Relaxed structures from a DFT study of Cd on B's site at the B core of the 90° Shockley partial in BAs (F-43m)

They can include metastable forms and reference structures, such as a clean host or a free molecule. Learned potentials proposed many of the starting structures, and made any amorphous part.

The defect in the dipole's cell (As288B287Cd, charge -1, net moment 2 μB), relaxed in r2SCAN:
576
Lattice="16.5858 -16.6472 0.0114 18.557 16.6472 -0.0169 0 0 13.5337" pbc="T T T"
As 17.332 -14.207 0.025
B 19.244 -13.498 0.023
As 13.289 -11.445 0.021
As 19.156 -11.427 0.017
B 15.242 -10.74 0.021
B 21.073 -10.707 0.01
As 9.281 -8.68 0.023
As 15.206 -8.657 0.018
As 21.043 -8.652 0.008
B 11.259 -7.972 0.004
B 17.165 -7.967 0.015
As 17.184 -5.89 0.015
As 22.988 -5.914 0.003
B 24.932 -5.256 0.017
B 7.249 -5.173 0.015
B 13.271 -5.171 0.012
B 19.148 -5.203 0.01
As 24.967 -3.205 0.026
As 7.183 -3.083 0.019
As 19.234 -3.128 0.011
B 3.158 -2.438 0.007
B 15.391 -2.412 -0.002
B 21.204 -2.448 0.003
As 15.599 -0.335 0.014
B 0.991 0.353 0.037
B 17.577 0.354 0.003
As 17.805 2.427 0.006
As 30 2.372 0.017
As 6.495 2.485 0.003
As 12.094 2.584 0.005
B 25.829 3.01 0.025
B 19.791 3.117 0.007
B 31.942 3.125 0.013
B 14.024 3.198 0
As 25.85 5.127 0.012
As 14.085 5.243 0.002
As 19.891 5.192 0.007
B 27.841 5.843 0.007
B 16.025 5.912 0.003
B 21.873 5.871 0.01
As 16.05 7.97 0.003
As 21.9 7.957 0.008
B 12.19 8.643 0.006
B 23.87 8.65 0.012
B 17.988 8.661 0.002
As 12.179 10.679 0.021
As 17.963 10.73 0
As 23.848 10.746 0.007
B 14.099 11.378 -0.007
B 19.896 11.428 0
As 19.799 13.504 -0.01
B 15.934 14.18 -0.007
B 26.909 -2.581 0.09
As 2.982 -0.345 0.065
B 6.749 0.385 0.077
B 11.654 0.607 0.247
As 27.217 -0.583 0.356
B 10.001 0.651 0.885
As 10.425 -3.001 1.416
As 9.339 2.61 1.488
B 12.442 -2.334 1.65
As 29.483 -0.552 1.552
B 7.362 5.969 1.64
As 14.41 -14.217 1.714
B 16.337 -13.503 1.716
As 16.24 -11.431 1.711
As 22.042 -11.402 1.692
B 12.259 -10.784 1.712
B 18.176 -10.733 1.707
As 12.237 -8.672 1.706
As 18.14 -8.661 1.705
As 23.931 -8.646 1.678
B 8.287 -7.958 1.716
B 14.213 -7.968 1.71
B 20.081 -7.963 1.701
B 25.873 -7.998 1.692
As 25.871 -5.969 1.703
As 14.233 -5.872 1.711
As 20.099 -5.898 1.701
As 8.274 -5.827 1.711
B 27.803 -5.322 1.741
B 16.217 -5.193 1.707
B 22.047 -5.216 1.697
B 10.286 -5.109 1.653
As 4.154 -3.119 1.686
As 16.307 -3.112 1.709
As 22.119 -3.148 1.7
B 29.698 -2.578 1.693
B 24.071 -2.487 1.713
B 6.073 -2.4 1.705
B 18.295 -2.427 1.703
As 18.494 -0.353 1.695
As 24.249 -0.405 1.692
As 12.771 -0.255 1.735
B 20.497 0.338 1.677
B 33.232 0.345 1.69
B 14.726 0.38 1.712
As 3.642 2.448 1.706
As 20.75 2.408 1.693
As 14.921 2.457 1.695
B 28.874 2.98 1.704
B 16.877 3.133 1.698
B 22.786 3.069 1.696
B 5.521 3.186 1.685
B 11.209 3.329 1.671
As 28.83 5.118 1.698
As 16.969 5.204 1.695
As 22.858 5.16 1.698
As 11.213 5.33 1.684
B 24.86 5.828 1.714
B 18.927 5.89 1.697
B 13.152 5.95 1.692
As 24.87 7.947 1.705
As 13.159 7.983 1.699
As 18.957 7.964 1.695
B 15.089 8.664 1.695
B 20.911 8.651 1.697
As 15.065 10.717 1.696
As 20.886 10.733 1.694
B 16.985 11.42 1.693
B 22.833 11.438 1.695
As 16.905 13.487 1.688
B 18.812 14.198 1.691
As 18.615 16.29 1.701
As 27.801 -3.298 1.78
B 3.958 0.367 1.768
As 26.745 2.312 1.762
As 6.014 -0.294 1.859
B 26.22 0.282 1.889
As 9.997 0.11 2.909
B 8.355 3.274 3.238
B 30.245 0.306 3.328
As 8.332 5.3 3.311
As 17.333 -14.207 3.407
B 19.244 -13.496 3.406
As 13.283 -11.452 3.401
As 19.154 -11.429 3.398
B 15.238 -10.745 3.4
B 21.074 -10.724 3.39
As 9.278 -8.68 3.404
As 15.204 -8.662 3.399
As 21.04 -8.666 3.39
B 17.163 -7.97 3.396
B 22.969 -7.978 3.376
B 11.25 -7.948 3.392
As 17.184 -5.893 3.396
As 22.974 -5.937 3.387
As 11.257 -5.823 3.384
B 24.913 -5.305 3.39
B 7.211 -5.189 3.413
B 13.254 -5.154 3.403
B 19.146 -5.203 3.393
As 24.934 -3.282 3.399
As 30.63 -3.203 3.409
As 6.913 -3.125 3.422
As 13.313 -3.057 3.412
As 19.233 -3.13 3.392
B 3.163 -2.442 3.408
B 15.345 -2.405 3.405
B 21.196 -2.443 3.39
Cd 9.142 -2.169 3.383
As 21.373 -0.369 3.384
As 32.278 -0.382 3.351
As 2.963 -0.347 3.418
As 15.562 -0.33 3.435
B 23.335 0.294 3.381
B 0.99 0.353 3.397
B 17.569 0.352 3.408
B 11.895 0.494 3.419
As 17.803 2.424 3.391
As 23.722 2.356 3.418
As 29.968 2.38 3.379
As 6.478 2.535 3.385
As 12.092 2.55 3.364
B 19.791 3.11 3.386
B 31.927 3.115 3.381
B 14.021 3.185 3.387
As 25.844 5.122 3.431
As 14.083 5.236 3.385
As 19.888 5.185 3.387
B 27.839 5.838 3.398
B 16.024 5.907 3.387
B 21.868 5.86 3.388
B 10.253 5.972 3.371
As 21.891 7.943 3.388
As 10.249 7.998 3.384
As 16.047 7.966 3.387
B 12.192 8.642 3.396
B 23.854 8.63 3.394
B 17.986 8.658 3.388
As 12.183 10.674 3.413
As 17.96 10.727 3.387
As 23.826 10.717 3.391
B 14.095 11.389 3.394
B 19.893 11.423 3.388
As 19.801 13.499 3.385
B 15.928 14.182 3.379
B 26.839 -2.595 3.475
B 25.817 3.003 3.468
As 26.568 -0.589 3.716
B 6.937 0.523 3.672
B 8.591 0.545 4.354
As 9.204 2.536 4.927
As 24.261 -0.544 5.003
B 7.371 5.955 5.027
As 14.393 -14.221 5.094
B 16.326 -13.51 5.097
As 16.233 -11.436 5.094
As 22.041 -11.398 5.086
B 12.281 -10.753 5.092
B 18.171 -10.739 5.09
As 12.252 -8.659 5.086
As 18.134 -8.667 5.088
As 23.935 -8.652 5.062
B 8.283 -7.973 5.099
B 14.221 -7.961 5.089
B 20.074 -7.974 5.082
B 25.871 -7.984 5.083
As 25.868 -5.954 5.093
As 8.275 -5.851 5.098
As 14.24 -5.872 5.088
As 20.089 -5.912 5.084
B 27.802 -5.301 5.114
B 10.295 -5.171 5.121
B 16.222 -5.193 5.087
B 22.03 -5.237 5.078
As 27.79 -3.271 5.142
As 22.091 -3.185 5.082
As 4.129 -3.143 5.134
As 16.313 -3.116 5.089
B 24.028 -2.561 5.08
B 29.652 -2.5 5.089
B 6.026 -2.414 5.138
B 18.299 -2.426 5.083
As 18.497 -0.351 5.09
As 29.473 -0.408 5.068
B 20.471 0.344 5.075
B 33.216 0.343 5.06
B 3.846 0.365 5.119
B 14.587 0.376 5.143
As 26.983 2.339 5.149
As 14.899 2.448 5.09
As 20.732 2.414 5.084
As 3.64 2.454 5.087
B 16.868 3.123 5.083
B 22.749 3.092 5.086
B 28.952 3.081 5.096
B 5.53 3.201 5.083
B 11.146 3.186 5.053
As 11.18 5.247 5.06
As 16.964 5.198 5.081
As 22.844 5.172 5.086
As 28.878 5.169 5.086
B 24.844 5.847 5.101
B 13.126 5.909 5.078
B 18.925 5.883 5.081
As 13.144 7.958 5.085
As 18.954 7.957 5.081
As 24.863 7.951 5.089
B 15.081 8.645 5.079
B 20.908 8.642 5.082
As 15.063 10.7 5.08
As 20.879 10.723 5.083
B 16.981 11.418 5.078
B 22.822 11.42 5.089
As 16.906 13.491 5.076
B 18.816 14.198 5.08
As 18.623 16.29 5.068
B 12.39 -2.357 5.168
As 5.794 -0.31 5.163
As 12.508 -0.251 5.235
As 10.421 -3.1 5.263
B 27.518 0.3 5.268
As 8.699 -0.29 6.407
B 9.16 -2.368 6.748
As 21.402 -0.372 6.748
B 23.412 0.299 6.72
B 30.391 0.297 6.748
B 8.352 3.26 6.66
As 8.324 5.287 6.713
B 10.25 5.952 6.748
As 17.33 -14.208 6.791
B 19.243 -13.5 6.788
As 13.287 -11.448 6.787
As 19.155 -11.429 6.782
B 15.24 -10.741 6.787
B 21.072 -10.711 6.773
As 9.28 -8.691 6.792
As 15.205 -8.659 6.784
As 21.04 -8.657 6.773
B 11.264 -7.994 6.793
B 17.163 -7.968 6.781
B 22.973 -7.968 6.757
As 11.281 -5.901 6.784
As 17.182 -5.891 6.781
As 22.982 -5.923 6.768
B 24.922 -5.271 6.785
B 7.245 -5.184 6.79
B 13.271 -5.181 6.786
B 19.145 -5.204 6.777
As 24.954 -3.229 6.789
As 30.626 -3.21 6.77
As 7.179 -3.096 6.78
As 13.391 -3.086 6.802
As 19.23 -3.129 6.778
B 26.881 -2.593 6.848
B 3.155 -2.44 6.819
B 15.388 -2.416 6.794
B 21.195 -2.445 6.77
As 32.337 -0.374 6.761
As 2.983 -0.344 6.832
As 15.584 -0.338 6.79
B 0.986 0.353 6.802
B 6.756 0.378 6.826
B 17.564 0.352 6.773
As 17.799 2.424 6.777
As 23.736 2.361 6.752
As 29.995 2.369 6.786
As 6.5 2.477 6.765
As 12.073 2.56 6.789
B 25.818 2.999 6.793
B 19.785 3.116 6.775
B 31.936 3.123 6.78
B 14.009 3.184 6.773
As 25.844 5.119 6.781
As 14.078 5.233 6.774
As 19.888 5.19 6.775
B 27.837 5.834 6.776
B 16.02 5.906 6.772
B 21.87 5.87 6.778
As 10.249 7.983 6.756
As 16.046 7.966 6.773
As 21.898 7.954 6.777
B 12.187 8.645 6.777
B 23.867 8.644 6.782
B 17.985 8.658 6.772
As 12.175 10.684 6.792
As 17.96 10.728 6.773
As 23.845 10.74 6.778
B 14.094 11.385 6.764
B 19.894 11.426 6.776
As 19.796 13.503 6.787
B 15.927 14.183 6.766
As 27.08 -0.593 7.064
B 11.615 0.577 7.056
B 9.962 0.566 7.754
As 9.334 2.542 8.288
As 23.93 -8.648 8.442
B 10.281 -5.139 8.434
As 10.301 -3.016 8.407
As 29.448 -0.522 8.366
As 24.209 -0.407 8.447
B 20.465 0.34 8.447
B 5.522 3.188 8.448
B 11.182 3.313 8.446
B 7.362 5.97 8.406
As 14.411 -14.218 8.48
B 16.337 -13.503 8.482
As 16.24 -11.432 8.477
As 22.043 -11.402 8.455
B 12.261 -10.797 8.484
B 18.176 -10.734 8.473
As 12.243 -8.693 8.481
As 18.14 -8.663 8.47
B 8.288 -7.973 8.483
B 14.215 -7.976 8.48
B 20.08 -7.966 8.466
B 25.872 -8 8.459
As 25.87 -5.974 8.468
As 14.236 -5.88 8.481
As 20.097 -5.901 8.467
As 8.286 -5.848 8.475
B 27.796 -5.309 8.51
B 16.22 -5.197 8.477
B 22.043 -5.219 8.461
As 27.791 -3.279 8.541
As 22.113 -3.153 8.463
As 4.227 -3.109 8.491
As 16.318 -3.115 8.485
B 29.688 -2.552 8.466
B 24.061 -2.493 8.473
B 6.192 -2.376 8.502
B 12.397 -2.353 8.457
B 18.299 -2.428 8.475
As 18.478 -0.352 8.467
As 12.738 -0.28 8.529
B 33.234 0.345 8.457
B 3.968 0.369 8.531
B 14.703 0.369 8.491
As 26.737 2.299 8.527
As 3.644 2.449 8.471
As 14.906 2.444 8.467
As 20.742 2.409 8.462
B 28.874 2.97 8.474
B 16.868 3.128 8.468
B 22.777 3.075 8.463
As 28.829 5.108 8.467
As 16.965 5.199 8.464
As 22.856 5.163 8.467
As 11.205 5.315 8.455
B 24.858 5.825 8.483
B 13.142 5.941 8.461
B 18.926 5.891 8.465
As 24.874 7.946 8.473
As 13.155 7.977 8.468
As 18.96 7.966 8.464
B 15.084 8.661 8.463
B 20.918 8.659 8.466
As 15.062 10.716 8.463
As 20.898 10.742 8.466
B 16.981 11.42 8.463
B 22.852 11.45 8.469
As 16.899 13.488 8.462
B 18.804 14.197 8.469
As 18.614 16.29 8.466
As 6.04 -0.274 8.625
B 26.169 0.276 8.65
As 9.855 -0.238 9.795
B 8.352 3.281 10.006
B 22.967 -7.976 10.139
As 11.259 -5.844 10.149
B 9.409 -2.298 10.075
As 21.351 -0.371 10.143
As 32.3 -0.376 10.13
B 23.3 0.298 10.12
B 30.295 0.305 10.094
As 29.98 2.374 10.147
As 12.033 2.49 10.132
B 31.934 3.113 10.15
As 8.331 5.303 10.074
B 10.249 5.977 10.137
As 10.249 7.999 10.15
B 15.922 14.185 10.147
As 17.336 -14.207 10.172
B 19.246 -13.495 10.172
As 13.289 -11.458 10.17
As 19.155 -11.429 10.164
B 15.241 -10.747 10.168
B 21.074 -10.724 10.155
As 9.279 -8.69 10.172
As 15.208 -8.665 10.167
As 21.039 -8.667 10.155
B 11.253 -7.964 10.163
B 17.166 -7.973 10.164
As 17.187 -5.897 10.164
As 22.972 -5.938 10.15
B 24.912 -5.312 10.153
B 13.256 -5.161 10.171
B 19.148 -5.206 10.16
B 7.304 -5.116 10.173
As 24.928 -3.292 10.157
As 30.626 -3.201 10.167
As 13.322 -3.062 10.177
As 19.239 -3.133 10.158
As 7.292 -2.978 10.17
B 3.188 -2.438 10.173
B 15.355 -2.407 10.173
B 21.195 -2.447 10.154
As 2.974 -0.345 10.182
As 15.563 -0.331 10.205
B 0.997 0.353 10.16
B 11.799 0.404 10.2
B 17.566 0.354 10.179
As 17.804 2.427 10.159
As 23.715 2.357 10.18
As 6.473 2.554 10.155
B 25.817 2.998 10.232
B 13.982 3.148 10.154
B 19.793 3.117 10.155
As 25.844 5.118 10.198
As 14.065 5.213 10.151
As 19.894 5.195 10.155
B 27.84 5.831 10.165
B 16.013 5.894 10.154
B 21.878 5.877 10.156
As 16.043 7.958 10.152
As 21.91 7.969 10.155
B 12.19 8.646 10.161
B 17.984 8.655 10.155
B 23.887 8.669 10.16
As 12.182 10.678 10.177
As 17.962 10.726 10.152
As 23.879 10.781 10.156
B 14.094 11.391 10.16
B 19.898 11.425 10.154
As 19.815 13.5 10.151
B 26.827 -2.594 10.251
As 26.543 -0.59 10.521
B 6.927 0.559 10.453
B 8.571 0.561 11.161
As 24.244 -0.558 11.698
As 9.194 2.531 11.683
As 23.934 -8.644 11.826
B 20.077 -7.974 11.849
B 25.871 -7.98 11.849
B 22.033 -5.239 11.844
B 10.275 -5.128 11.841
As 22.09 -3.189 11.845
As 16.328 -3.117 11.849
As 10.295 -3.003 11.79
B 24.029 -2.571 11.838
B 29.659 -2.503 11.85
B 18.309 -2.427 11.847
As 29.502 -0.408 11.815
B 20.479 0.345 11.843
B 33.242 0.344 11.826
B 16.868 3.126 11.847
B 11.134 3.192 11.817
As 11.177 5.247 11.822
As 16.966 5.2 11.846
B 13.122 5.909 11.842
B 18.928 5.888 11.846
B 7.367 5.967 11.786
As 13.144 7.956 11.847
As 18.96 7.963 11.845
B 15.081 8.643 11.843
B 20.918 8.654 11.847
As 15.065 10.697 11.841
As 20.895 10.735 11.844
B 16.982 11.417 11.841
B 22.846 11.439 11.846
As 16.906 13.489 11.833
B 18.814 14.197 11.835
As 18.637 16.291 11.836
As 14.401 -14.222 11.861
B 16.332 -13.509 11.864
As 16.237 -11.435 11.861
As 22.039 -11.391 11.855
B 12.286 -10.757 11.859
B 18.174 -10.738 11.858
As 12.256 -8.663 11.852
As 18.137 -8.667 11.856
B 8.288 -7.971 11.863
B 14.224 -7.963 11.856
As 14.243 -5.875 11.855
As 20.091 -5.913 11.851
As 25.871 -5.95 11.858
As 8.287 -5.848 11.861
B 27.805 -5.3 11.88
B 16.226 -5.195 11.853
As 27.795 -3.269 11.909
As 4.209 -3.126 11.857
B 6.151 -2.376 11.861
B 12.353 -2.341 11.887
As 18.504 -0.351 11.858
As 5.802 -0.291 11.937
B 3.847 0.366 11.889
B 14.596 0.378 11.906
As 26.992 2.34 11.916
As 14.898 2.447 11.851
As 20.737 2.416 11.85
As 3.639 2.456 11.855
B 22.754 3.094 11.851
B 28.96 3.082 11.861
B 5.524 3.21 11.853
As 22.849 5.177 11.852
As 28.881 5.169 11.853
B 24.847 5.852 11.865
As 24.87 7.96 11.855
As 12.523 -0.248 11.99
B 27.546 0.299 12.045
As 8.689 -0.258 13.158
B 9.154 -2.328 13.393
B 8.335 3.287 13.397
B 22.978 -7.962 13.525
As 11.273 -5.863 13.524
As 30.636 -3.22 13.526
As 13.389 -3.08 13.528
As 21.436 -0.378 13.501
As 32.359 -0.375 13.521
B 23.483 0.301 13.475
B 30.415 0.3 13.49
As 23.757 2.368 13.513
As 8.318 5.306 13.472
B 10.25 5.959 13.511
As 10.25 7.988 13.521
